DFT results

r2SCAN predicts that CoPdPt in C2/m has a total DOS at the Fermi energy calculated with SOC of 0.78 per eV per atom.
r²SCAN+U predicts that SrCa7Mn6Al2O20 in P1 has a formation energy of -2.76 eV/atom.
r²SCAN+rVV10 shifted to the HSE06 gap gives C7H14N4OS in P-1 a static refractive index n(0) of 1.81, a high-frequency relative permittivity of 3.28, a refractive index n (λ = 589 nm) of 1.90, a long-wavelength refractive-index anisotropy of 0.570, a birefringence Δn at 589 nm of 0.731 and a direct absorption edge (α = 1 μm⁻¹) of 3.68 eV.
r²SCAN+rVV10 predicts that Y6RuBi2 in P-62m has a net magnetic moment μ of 0.31 μB/atom.
r²SCAN+rVV10 shifted to the HSE06 gap predicts that Cs2TcBrCl5 in I4mm has a direct absorption edge (α = 1 μm⁻¹) of 3.36 eV, a calculated absorption edge offset above Eg of 0.13 eV, a direct absorption edge (α = 10 μm⁻¹) of 3.41 eV, a direct contribution to the absorption coefficient at 589 nm of 0.00 per μm and a photovoltaic efficiency limit of a 0.5 μm film from direct optical transitions of 1.7 %.
r²SCAN+rVV10 shifted to the HSE06 gap gives In3SbTe6 in P21/m a calculated absorption edge offset above Eg of 0.35 eV, a direct absorption edge (α = 10 μm⁻¹) of 1.19 eV, a direct contribution to the absorption coefficient at 589 nm of 50 per μm and a photovoltaic efficiency limit of a 0.5 μm film from direct optical transitions of 7.2 %.
r2SCAN gives MoFeRh14 in P4/mmm a closest Fe–Rh contact distance of 2.67 Å, a closest Mo–Rh contact distance of 2.67 Å and a Rh–Rh nearest-neighbor distance of 2.67 Å.
r2SCAN gives CaZn5Al7 in Imm2 a bare intraband plasma frequency ħω_p of 6.20 eV, a smallest eigenvalue of the unscreened plasma frequency tensor of 6.00 eV, a position of the lowest plasmon resonance of 14.13 eV, a plasmonic quality factor −ε1/ε2 at 633 nm of 1.2, a solar absorptance αs (opaque) of 17 % and a luminous transmittance of a 10 nm thick film of 12 %.
r²SCAN+U predicts that BaFe(SO4)2 in P-1 has a conduction-band density-of-states effective mass of 16 m_0, an effective conduction band density of states (300 K) of 1.6e+21 cm⁻³, a ΔE to next CB (same spin) of 0.05 eV, a valence band DOS mass of 32 m_0, a valence-band effective DOS at 300 K of 4.6e+21 cm⁻³ and an energy separation to the next valence band of the same spin of 1.47 eV.
r²SCAN+rVV10 predicts that Cs2RbIrBr6 in Fm-3m has a n(Br 4p) per atom summed over filled states of 5.5 and a barycentre of the filled part of the Br 4p band referenced to the valence band edge Ev of -2.29 eV.
r²SCAN+U predicts that CuP2O6 in C2/c has a formation energy of -2.07 eV/atom.
r2SCAN predicts that MgPd4Ag in C2/m has an average net Bader charge per Mg atom of 1.61 e, an average net Bader charge per Pd atom of -0.38 e and an average net Bader charge per Ag atom of -0.09 e.
r2SCAN gives BaPt2SnSb in P21/m an average QTAIM atomic volume of Ba of 25.2 Å^3, an average QTAIM atomic volume of Pt of 26.0 Å^3, an average QTAIM atomic volume of Sn of 21.5 Å^3 and an average QTAIM atomic volume of Sb of 23.2 Å^3.
r2SCAN predicts that Ce8C3O4N in R-3m has a closest Ce–C contact distance of 2.55 Å, a closest Ce–N contact distance of 2.55 Å and a closest Ce–O contact distance of 2.56 Å.
r2SCAN gives Pd5Ag2Bi2 in C2/m a real part of the dielectric function at 633 nm of -6.4 and an absorptive part ε2 of the complex permittivity for 633 nm light of 19.
r2SCAN predicts that La3Mg7Ge4 in C2/m has a reflectivity (450 nm) of 53 %, a reflectivity (550 nm) of 53 %, a reflectivity (633 nm) of 54 % and a reflectivity (650 nm) of 54 %.
r²SCAN+rVV10 predicts that C7H6ClN5 in P21/c has a ΔE_hull of 329 meV atom⁻¹, a crystal binding energy relative to isolated atoms of 4.87 eV/atom and a density ρ of 1.60 g/cm^3.
r2SCAN predicts that RhZn2 in Pnma has a reflectivity (450 nm) of 50 %, a reflectivity (550 nm) of 54 %, a reflectivity (633 nm) of 58 % and a reflectivity (650 nm) of 59 %.
HSE06 predicts that KV4O8 in C2/m has a largest absolute integrated magnetization in any V atomic sphere of 1.45 μB.
r²SCAN+U gives Ag3PuCl2F6 in C2/m an average volume per atom of 19.1 Å^3/atom.
r²SCAN+rVV10 predicts that C6H12O14P2Zn in P-1 has a VB1–VB2 splitting of 0.03 eV.
r²SCAN+rVV10 predicts that Rb3Tb3NpS8 in R-3m has a principal component of the electric field gradient at the rubidium site of -6.11 ×10²¹ V/m², a Rb quadrupolar asymmetry parameter ηQ of 0.47, a size of the Rb NMR quadrupolar coupling CQ of 19.7 MHz and a highest ν_NQR(Rb) of 10.2 MHz.
r2SCAN gives Cu2MnSnSe3S in Cm a n(Cu 3d) per atom summed over filled states of 9.8, a barycentre of the filled part of the Cu 3d band referenced to the valence band edge Ev of -1.86 eV, a n(Mn 3d) per atom summed over filled states of 5.3, a barycentre of the filled part of the Mn 3d band referenced to the valence band edge Ev of -3.33 eV, a n(Sn 5s) per atom summed over filled states of 1.3 and a barycentre of the filled part of the Sn 5s band referenced to the valence band edge Ev of -8.63 eV.
r²SCAN+U gives NpO2(SO4) in P21/c a formation energy of -2.23 eV/atom.